Simulation summary

Task: estimate the r2SCAN meta-GGA result for tetragonal CaRhAs2 (P4/nmm, tetragonal).
Answer: CIELAB lightness L* 77, redness (a*) -6, CIELAB b* 4 and CIELAB chroma C* 7

Q: What does r2SCAN meta-GGA give for AgTaS3 (Cmcm)?
A: The CIELAB lightness L* is 66, the redness (a*) is 0.00, the CIELAB b* is -2 and the CIELAB chroma C* is 2.

Q: What does r²SCAN+rVV10 give for orthorhombic NiHfTe (Cmcm, orthorhombic)?
A: The CIELAB lightness L* is 74, the redness (a*) is -2, the CIELAB b* is 2 and the CIELAB chroma C* is 3.

Task: estimate the r2SCAN meta-GGA result for cubic Fr2NaCdF6 (Fm-3m, cubic).
Answer: CIELAB lightness L* 50, redness (a*) 2, CIELAB b* 69 and CIELAB chroma C* 69